Computed values

[r2SCAN meta-GGA] BaAgAu10 in Pmmm: mean Bader basin volume (Ba) = 24.7 Å³, mean Bader basin volume (Ag) = 21.5 Å³, mean Bader basin volume (Au) = 20.6 Å³
[r2SCAN meta-GGA] LiSrN in P4_2/mmc: mean Bader basin volume (Li) = 4.1 Å³, mean Bader basin volume (Sr) = 20.9 Å³, mean Bader basin volume (N) = 29.0 Å³